Computed values

r²SCAN with HSE06 band edges gives N substituting for O in Rb2CdSe2O6 (space group No. 166) a (+/0) defect level above the top of the valence band of 0.98 eV, a (+/0) defect level below the bottom of the conduction band of 4.46 eV, a (0/−) defect level above the top of the valence band of 2.35 eV and a (0/−) defect level below the bottom of the conduction band of 3.10 eV.
HSE gives the O–O complex (O_N–O_N) in BN (space group No. 216) a metastable (2+/+) defect level above the top of the valence band of 4.76 eV, a metastable (2+/+) defect level below the bottom of the conduction band of 1.04 eV, a metastable (+/0) defect level above the top of the valence band of 3.27 eV and a metastable (+/0) defect level below the bottom of the conduction band of 2.53 eV.
r²SCAN with HSE06 band edges gives C on O's site in Th2O(PO4)2 (space group Cmce) (site 16g at 0.17 0.18 0.42) (remark: further charges may be stable) a (4+/2+) defect level above the top of the valence band of 1.79 eV, a (4+/2+) defect level below the bottom of the conduction band of 5.16 eV, a (2+/+) defect level above the top of the valence band of 2.68 eV, a (2+/+) defect level below the bottom of the conduction band of 4.27 eV, a (+/0) defect level above the top of the valence band of 3.36 eV and a (+/0) defect level below the bottom of the conduction band of 3.59 eV.
r²SCAN gives the (011) facet of ScMnZnS4 (space group No. 74) (terminated by half a layer of Mn over Zn) a μ_loc (topmost Mn atoms) of 4.09 μB.
r²SCAN with HSE06 band edges predicts that antisite Ti on the Ca sublattice in TiCa4N4 (space group No. 2) (site 2i at 0.26 0.77 0.52) (remark: further charges may be stable) has a ZPL energy for hole capture by the +1 charge state of 1.91 eV, a Franck-Condon shift d_FC for capture of a hole by a center of charge +1 of 0.56 eV, a mean phonon energy ħω for hole capture at q = +1 of 56 meV, a lower bound on the HR factor for hole capture at charge +1 of 9.9, a classical NMP hole-capture barrier (initial charge state +1) of 0.82 eV and a luminescence peak if a centre of charge +1 captures a hole radiatively of 1.35 eV.
r²SCAN+rVV10 with HSE06 band edges predicts that Al substituting for Si in HgCu2SiTe3Se (space group No. 8) has a (0/−) defect level above the top of the valence band of 0.02 eV and a (0/−) defect level below the bottom of the conduction band of 0.68 eV.
r²SCAN predicts that the (100) facet of Tm2SrO4 (space group No. 62) (terminated by half a layer of Sr over O) (remark: 4f levels left out) has an offset of occupied surface levels above the VB edge of 0.21 eV, an unoccupied surface-state position below the conduction band edge of 1.57 eV and a scalar surface stress ½ Tr f (positive if tensile) of 0.2 N/m.
r²SCAN with HSE06 band edges predicts that O vacancy in K2NiF4-type Ca2GeO4 (space group I4/mmm) (site 4e at 0 0 0.16) (remark: further charges may be stable) has a (2+/0) defect level above the top of the valence band of 3.06 eV and a (2+/0) defect level below the bottom of the conduction band of 2.03 eV.
r²SCAN gives the (110) surface of zinc-blende BP (space group F-43m) (ending in BP over BP, from the bulk band edges) an IP of 5.68 eV.
r²SCAN predicts that the (11-20) facet of delafossite GaAgO2 (space group No. 166) (terminated by GaAgO2 over GaAgO2, from the bulk band edges) has an IP of 5.43 eV.
r²SCAN gives the (100) facet of SnNi4Sc (space group No. 216) (terminated by Sc over 2 Ni and, on the other side, terminated by 2 Ni over Sn) a mean specific surface energy of 1.91 J/m2 and an average isotropic surface stress (positive = tensile) of 2.0 N/m.
r²SCAN predicts that the Zn–Zn complex (Zn_Ga–Zn_Ga) in zincblende GaSb has a relative energy of the most stable configuration found at 6.13 Å separation (q = -2, closest pair set to zero) of -0.08 eV.
r²SCAN+rVV10 gives the (010) facet of C12H12CdI2N6 (space group No. 2) (terminated by H over C and NH2) a calculated band gap energy at the crystal face of 1.63 eV.
r²SCAN+rVV10 gives the (10-10) facet of Sn3Te2Se (space group No. 164) (terminated by half a layer of SnSe over SnTe) an E_surf of 0.40 J/m2.
r²SCAN gives the (101) facet of xenotime-type ScAsO4 (terminated by Sc over 2 O, from the bulk band edges) an electron affinity (EA) of 2.23 eV.
HSE gives the (10-1) facet of SmRb3P2S8 (space group No. 4) (terminated by Rb over S, from the bulk band edges) (remark: 4f levels left out) an electron affinity (EA) of 1.67 eV.
r²SCAN gives a neutral vacancy on the Se sublattice in In2AsSe (space group No. 166) (Se-rich) a defect formation enthalpy ΔH_f of 2.68 eV.
HSE predicts that the Te–H complex (Te_P–H_i) in zincblende GaP (remark: Te_P–H_i(+2) is lower with its parts further apart) has a metastable (2+/+) defect level above the top of the valence band of 1.12 eV and a metastable (2+/+) defect level below the bottom of the conduction band of 1.11 eV.
HSE gives C substituting for S in 2H-WS2 (remark: further charges may be stable) a photoluminescence linewidth at 300 K for recombination of a conduction-band electron with the defect in charge state 0 of 0.19 eV.
r²SCAN+rVV10 gives the (10-1) surface of Sn2S3 (space group P21/m) (ending in SnS over S, from the bulk band edges) an IP of 5.41 eV. In the lab, Sn2S3 (Pnma) shows an ionisation energy of 4.66 eV (single crystal, 300 K, XPS).
r²SCAN predicts that the (2-1-11) facet of Ti6N (space group No. 162) (terminated by 3 Ti over N) has a scalar surface stress ½ Tr f (positive if tensile) of 1.6 N/m.
r²SCAN+rVV10 gives the (010) facet of InNaK2Sb2 (space group No. 64) (terminated by K over Sb, from the bulk band edges) an electron affinity (EA) of 1.48 eV.
r²SCAN+rVV10 with HSE06 band edges gives As on Te's site in TiGeTe6 (space group C2/m) (site 4i at 0.35 0 0.98, in the growth that favours it most) a formation energy (E_F = E_g/2) of 0.19 eV.
r²SCAN gives a randomly mixed alloy of Hf2.5Y2.5Ge4 (space group No. 62) a mixing energy of 82.4 meV/atom, a symmetric Margules parameter W of 0.593 eV per shared site, a density of 8.33 g/cc and a volume in excess of the Vegard's law prediction of -0.5 %.